Calculated properties

DFT-r2SCAN predicts that a (101) slab of zirconium nickel silicide (ZrNi₂Si₂) (I4/mmm) (half a layer of Zr termination above Ni) has an outer atoms move out from slab middle (Zr) of -0.37 Å.

r²SCAN+rVV10 gives intermetallic Ba₃Au₂ (R3̄m) a states at Fermi level with spin-orbit coupling of 0.36 per eV per atom.

r²SCAN+rVV10 gives the (100) surface of Cs2Te2 (Pbam) (ending in Cs over Te) an outer atoms move out from slab middle (Cs) of -0.05 Å.

PBE0 gives a nearest-neighbor La_Hf–Zr_Hf pair in ferroelectric orthorhombic HfO₂ (remark: the host may rearrange around La_Hf–Zr_Hf(+1)) a transition level above valence band (+1/0) of 0.95 eV.

DFT-r2SCAN gives Ag at infinite dilution in barium iridium oxide (Ba₂IrO₄) (I4/mmm) (remark: it replaces Ir) a heat of solution at saturation of 0.85 eV, a change of volume of 13.7 Å³ per solute atom and a solute moment of 0.4 μB.

DFT-r2SCAN gives a (011) slab of lithium europium iridium oxide (LiEu₂IrO₆) (P2₁/c) (O termination above Eu) a work function of 4.55 eV.

r²SCAN+rVV10 predicts that the (110) surface of La2MgTe4 (I-42d) (ending in half a plane of Mg over LaTe) has a mean surface energy of 0.54 J/m² and a mean tensile surface stress averaged over directions of -0.6 N/m.

r²SCAN+U gives Ni3Sn(PO4)4 (Pm) a states at Fermi level with spin-orbit coupling of 0.08 per eV per atom.